DFT results

short-circuited Ru(0001)/HfO2(111)/Ru(0001) capacitor with a polar Pca2_1 film, 6 cation planes thick, hcp Ru strained to fit the film, abrupt single-domain model, polarization counted from cubic fluorite, polarized from bottom to top, with one O vacancy just under cation plane 6 from the bottom (by its place in the cubic fluorite), on a site that is threefold in the bulk, one per 45 Å², neutral cell, planes counted from the interface that the polarization points away from by r2SCAN+rVV10 (remark: not checked against measurements) → mean Bader charge per cation in cation plane 1 2.56 e, mean Bader charge per cation in cation plane 2 2.66 e, mean Bader charge per cation in cation plane 3 2.66 e, mean Bader charge per cation in cation plane 4 2.66 e, mean Bader charge per cation in cation plane 5 2.64 e, mean Bader charge per cation in cation plane 6 2.40 e
a shorted capacitor of wurtzite Ga0.67Sc0.33N (0001) between B-ended ZrB2(0001) electrodes, 8 cation planes thick, ordered alloy with zigzag chains of the rarer cation, AlB2-type ZrB2 strained to fit the film, abrupt single-domain model, planes counted from the interface that the polarization points away from by r2SCAN+rVV10 (remark: not checked against measurements) → mean Bader charge per cation in cation plane 1 1.70 e, mean Bader charge per cation in cation plane 2 1.70 e, mean Bader charge per cation in cation plane 3 1.69 e, mean Bader charge per cation in cation plane 4 1.69 e, mean Bader charge per cation in cation plane 5 1.70 e, mean Bader charge per cation in cation plane 6 1.69 e
a shorted capacitor of polar (Pca21) ZrO2 (001) between W(110) electrodes, 8 cation planes thick, bcc W strained to fit the film, abrupt single-domain model, polarization counted from cubic fluorite, with 1 O added for each outermost cation at its top interface, polarized toward the top interface, planes counted from the interface that the polarization points away from by r2SCAN+rVV10 (remark: not checked against measurements) → mean Bader charge per cation in cation plane 1 2.45 e, mean Bader charge per cation in cation plane 2 2.68 e, mean Bader charge per cation in cation plane 3 2.68 e, mean Bader charge per cation in cation plane 4 2.68 e, mean Bader charge per cation in cation plane 5 2.68 e, mean Bader charge per cation in cation plane 6 2.68 e
Pca2_1 Hf0.5Zr0.5O2(111) ferroelectric capacitor with Rh(111) electrodes under short-circuit boundary conditions, 6 cation planes thick, ordered alloy, fcc Rh strained to fit the film, abrupt single-domain model, polarization counted from cubic fluorite, with 1/2 H added for each outermost cation at its top interface, polarized away from the top interface, planes counted from the interface that the polarization points away from by r2SCAN+rVV10 (remark: not checked against measurements) → mean Bader charge per cation in cation plane 1 2.62 e, mean Bader charge per cation in cation plane 2 2.67 e, mean Bader charge per cation in cation plane 3 2.67 e, mean Bader charge per cation in cation plane 4 2.67 e, mean Bader charge per cation in cation plane 5 2.67 e, mean Bader charge per cation in cation plane 6 2.54 e